crystal & system & theory & remark & Ead (negative values indicate attraction to the surface) [eV] \\
\hline
COF2 adsorbed on α-cristobalite SiO2(101) with 4.9 × 10¹⁴ single silanols per cm² & molecular adsorption, coverage 0.61 nm⁻² & RPBE-D3//r2SCAN+rVV10 & the same calculation in r2SCAN+rVV10 missed its lab check; at best metastable, as a reacted form is lower in r2SCAN+rVV10 & -0.27 \\
Bi(NMe2)3 adsorbed on hydroxylated α-Al2O3(0001), with 15.3 bridging OH per nm² & molecular adsorption, coverage 0.73 nm⁻² & rev-vdW-DF2//r2SCAN+rVV10 & not checked against measurements & -1.11 \\
MoCl5 on the bare p(2×2)-reconstructed Si(100) surface with buckled dimers & molecular adsorption, coverage 0.85 nm⁻² & RPBE-D3//r2SCAN+rVV10 & the same calculation in r2SCAN+rVV10 missed its lab check; at best metastable, as a reacted form is lower in r2SCAN+rVV10 & -3.65 \\
EtOH adsorbed on bare monoclinic HfO2(-111) & molecular adsorption, coverage 0.76 nm⁻² & RPBE-D3//r2SCAN+rVV10 & - & -1.26 \\